Calculated properties

silicon substituting for gallium at the Pt(001)/GaN(0001) interface, 0.71×10¹⁴ cm⁻² | r2SCAN meta-GGA (remark: a nearly equal site gives another shift; the reference site may not be converged; an idealized interface; this method failed its lab check on Si and Ge) | segregation energy from bulk GaN: -1.05 eV
H_i at the In0.25Ga0.75As/GaAs(001) heterointerface, 1.56×10¹⁴ cm⁻² | r2SCAN meta-GGA | segregation energy from bulk GaAs: -0.12 eV | segregation energy from bulk In0.25Ga0.75As: 0.06 eV | partitioning energy (bulk In0.25Ga0.75As minus bulk GaAs): -0.17 eV | change in the band offsets of In0.25Ga0.75As relative to GaAs: -0.02 eV
Pt substituting for Au at the Au(001)/β-Ga2O3(100) interface, 2.83×10¹⁴ cm⁻² | r2SCAN meta-GGA (remark: an idealized interface; this method failed its lab check on Si and Ge) | E_seg (from bulk Au): 0.07 eV | n-SBH shift relative to the undoped interface: 0.01 eV
Fe interstitial at the Si(001)/SiO2 interface, dimer-containing model, 1.69×10¹⁴ cm⁻² | r2SCAN meta-GGA (remark: an idealized interface; this method failed its lab check) | E_seg (from bulk Si): 0.09 eV | electron potential energy step due to the dopant, SiO2 side minus Si side: -0.13 eV
fluorine interstitial at the NiSi0.5Ge0.5(10-1)/Si0.5Ge0.5(111) interface, 0.94×10¹⁴ cm⁻² | r2SCAN meta-GGA (remark: another sort of site lies lower; an idealized interface; this method failed its lab check) | segregation energy from bulk Si0.5Ge0.5: -1.41 eV | segregation energy from bulk NiSi0.5Ge0.5: -2.72 eV
C in place of Ge or Si at the interface of Si0.5Ge0.5 on Si(001), 1.69×10¹⁴ per cm² | HSE06 hybrid DFT (remark: the alloy is an ordered stand-in) | E_seg (from bulk Si): -0.04 eV | segregation energy from bulk Si0.5Ge0.5: -0.20 eV | dopant energy difference (Si0.5Ge0.5 interior minus Si interior): 0.15 eV | change in ΔE_v and ΔE_c (Si0.5Ge0.5 − Si): 0.00 eV
C on the shared Ge/Si sublattice at the interface of NiSi0.5Ge0.5(10-1) with Si0.5Ge0.5(111), 1.88×10¹⁴ cm⁻² | r2SCAN meta-GGA (remark: another sort of site lies lower; a nearly equal site gives another shift; an idealized interface; this method failed its lab check) | segregation energy from bulk Si0.5Ge0.5: -0.50 eV | segregation energy from bulk NiSi0.5Ge0.5: -1.52 eV | partitioning energy (bulk NiSi0.5Ge0.5 minus bulk Si0.5Ge0.5): 1.01 eV | n-SBH shift relative to the undoped interface: 0.17 eV
O as an interstitial at the interface of NiGe(212) on Ge(001), 1.55×10¹⁴ per cm² | HSE06 hybrid DFT (remark: another sort of site lies lower; the contact is strongly strained; an idealized interface; the same calculation in r2SCAN failed its lab check) | E_seg (from bulk Ge): -0.70 eV | segregation energy from bulk NiGe: -2.08 eV | dopant energy difference (NiGe interior minus Ge interior): 1.39 eV
substitutional Mg on Ge or Si sites at the Ge/Si(111) interface, 1.95×10¹⁴ cm⁻² | HSE06 hybrid DFT | E_seg (from bulk Si): -0.96 eV | E_seg (from bulk Ge): 0.07 eV | E(impurity in Ge) − E(impurity in Si): -1.03 eV
Si0.5Ge0.5/Si(111) interface containing O interstitials, 1.95×10¹⁴ cm⁻² | r2SCAN meta-GGA (remark: the alloy is an ordered stand-in) | E_seg (from bulk Si): -0.29 eV | segregation energy from bulk Si0.5Ge0.5: 0.02 eV | dopant energy difference (Si0.5Ge0.5 interior minus Si interior): -0.31 eV | change in ΔE_v and ΔE_c (Si0.5Ge0.5 − Si): -0.02 eV
substitutional Sb on the Si site at the CoSi2(001)/Si(001) interface, sevenfold structure, 1.69×10¹⁴ cm⁻² | HSE06 hybrid DFT (remark: a nearly equal site gives another shift; the contact is strongly strained; the reference site may not be converged; an idealized interface; the same calculation in r2SCAN failed its lab check) | E_seg (from bulk Si): -0.90 eV | segregation energy from bulk CoSi2: -1.04 eV | dopant energy difference (CoSi2 interior minus Si interior): 0.13 eV
interstitial O at the type-B NiSi2(111)/Si(111) interface, 1.95×10¹⁴ cm⁻² | HSE06 hybrid DFT (remark: an idealized interface; the same calculation in r2SCAN failed its lab check) | E_seg (from bulk Si): 0.10 eV | segregation energy from bulk NiSi2: -1.37 eV | dopant energy difference (NiSi2 interior minus Si interior): 1.47 eV | n-SBH shift relative to the undoped interface: -0.03 eV
Se_As at the Au(001)/GaAs(001) interface, 1.56×10¹⁴ cm⁻² | r2SCAN meta-GGA (remark: the reference site may not be converged; a lone dopant may differ; an idealized interface; this method failed its lab check on Si and Ge) | segregation energy from bulk GaAs: -0.95 eV
Al substituting for Ge or Si at the SiO2/Si0.5Ge0.5(001) interface, 1.62×10¹⁴ cm⁻² | r2SCAN meta-GGA (remark: an idealized interface; this method failed its lab check) | segregation energy from bulk Si0.5Ge0.5: -0.97 eV
P replacing Si at the interface between Si(110) and SiO2, abrupt interface structure, 0.8×10¹⁴ cm⁻² | r2SCAN meta-GGA (remark: a nearly equal site gives another shift; an idealized interface; this method failed its lab check) | E_seg (from bulk Si): 0.01 eV
As replacing Si at the interface between C49-TiSi2(131) and Si(111), 0.65×10¹⁴ cm⁻² | r2SCAN meta-GGA (remark: the reference site may not be converged; an idealized interface; this method failed its lab check) | E_seg (from bulk Si): -1.08 eV | dopant segregation energy, C49-TiSi2 bulk to interface: -1.28 eV